[HSE06+D3] orthorhombic O3 Pt1 Te1 (space group #62): net magnetization = 0.0 Bohr magnetons per atom
[r²SCAN] orthorhombic C2 N1 Ta3 (space group #71), interstitial H (H_i): binding energy for single-H insertion = -2.13 eV, relaxation volume Ω_rel of an interstitial hydrogen atom = 3.2 Å3, total magnetic moment of the cell with one extra H atom relative to the pristine cell = 0.00 Bohr magnetons
[HSE06] Ba2MgZnAs2F2 (space group P-4m2): computed energy gap = 2.0 eV
[evGW0] cubic B2 N4 Sr3 (space group #227): computed energy gap = 4.0 eV
[r²SCAN+U] SrCaCo(PO4)2 (space group P-1), neutral O vacancy, O-rich: defect formation enthalpy ΔHf = 4.9 eV
[r²SCAN+rVV10] LiBaMg2MnO4(PO4)2 (space group P-3): net magnetization = 0.0 Bohr magnetons per atom
[r²SCAN] trigonal B8 Ca23 Hg1 O24 Sb8 (space group #156), (11-20)-oriented surface (remark: perhaps lowered by a distortion): surface formation energy = 1.3 J m-2
[r²SCAN] SrCoGe2 (space group Cmcm), (150) surface: surface formation energy = 0.8 J m-2
[r²SCAN+rVV10] orthorhombic Al2 Li1 N1 O2 (space group #58): bulk elastic modulus = 134 GPa
[r²SCAN] Na3Sr2CaIn3O9 (space group C2), (191) surface: surface formation energy = 0.7 J m-2
[r²SCAN+rVV10] monoclinic VO(AsO4) (vanadyl arsenate) (space group #9), (1 1 0)-oriented surface (remark: may be polar): surface formation energy = 0.9 J m-2
[r²SCAN] tetragonal C4 Sc1 Ta4 (space group #87), (0 0 1)-oriented surface: E_vac − EF = 3.5 eV
[r²SCAN+rVV10] orthorhombic Cd1 O3 Zn2 (space group #36): modulus of rigidity (G) = 29 GPa, Young's modulus E = 82 GPa
[r²SCAN] monoclinic Li17 Mn1 O36 Ta17 Ti1 (space group #8) (remark: the magnetic order is undecided): largest local moment = 3.55 Bohr magnetons
[r²SCAN+rVV10] monoclinic As1 Cs1 O3 (space group #14): formation energy per atom = -1.7 eV atom⁻¹
[r²SCAN+rVV10] tetragonal Sb2 Sr1 Th3 (space group #129) (remark: with spin-orbit coupling): formation energy ΔEcp relative to the most competing phases = 32 meV/atom
[HSE06] orthorhombic N4 Ti1 Zr2 (space group #62): computed minimum direct energy gap = 1.28 eV, bandgap calculated with spin–orbit coupling (SOC) = 1.24 eV, density = 6.06 g/cm³, formation energy ΔEcp relative to the most competing phases = 125 meV/atom
[HSE06] monoclinic Ac2 O5 Ti1 (space group #14): computed minimum direct energy gap = 5.00 eV, bandgap calculated with spin–orbit coupling (SOC) = 4.87 eV
[the study of doping limits (r²SCAN, against HSE06's band edges)] orthorhombic Ba6 Ca2 Hg1 O18 Se3 (space group #71): VBM-referenced Fermi energy at the hole-doping limit = 1.54 eV, n-type doping limit below the conduction band minimum = 0.98 eV, lesser of the p-type doping limit above EV and the n-type doping limit below EC = 0.98 eV
[HSE06] tetragonal Ag15 Be8 Cu1 Ge8 O32 (space group #82): formation energy per atom = -1.4 eV atom⁻¹
[r²SCANh] rhombohedral Be2 H6 Ru1 (space group #148): computed energy gap = 4.3 eV
[r²SCAN+rVV10] monoclinic Bi6 N8 O32 Rh1 Th1 (space group #8) (remark: the magnetic order is undecided): net magnetization = 0.1 Bohr magnetons per atom
[r²SCAN] triclinic Cd11 Gd1 N1 O7 S4 (space group #1) (remark: the magnetic order is undecided): net magnetization = 0.3 Bohr magnetons per atom
[r²SCAN] NaCa3CoO6 (space group C2/c): modulus of rigidity (G) = 56 GPa, Young's modulus E = 140 GPa
[r²SCAN+U] orthorhombic Co2 Ge3 O12 Sb1 (space group #35): largest local moment = 0.91 Bohr magnetons, magnetisation μ0M = 0.00 T, energy of the lowest non-ferromagnetic order relative to the ferromagnetic state = -4 meV per magnetic atom
[PBEsol] ScCuSb (space group P63mc): modulus of rigidity (G) = 49 GPa, Young's modulus E = 125 GPa
[r²SCAN] hexagonal Co1 Mo1 Si1 (space group #189): formation energy per atom = -0.4 eV atom⁻¹
[r²SCAN] trigonal O12 Te2 Ti3 (space group #163): V/N = 12 Å³ per atom
[HSE06] orthorhombic Ge1 O6 Sr3 (space group #36): computed energy gap = 4.6 eV
[r²SCAN+rVV10] Au2InBi2 (space group P63/mmc), (10-13) surface: surface formation energy = 0.6 J m-2
[r²SCAN] Ca(BF4)2 (space group P21/c): net magnetization = 0.0 Bohr magnetons per atom
[r²SCAN+rVV10] trigonal Ag1 Mg1 Si1 Te3 (space group #162): density = 5.50 g/cm³, cohesive energy (E_coh) = 3.26 eV atom⁻¹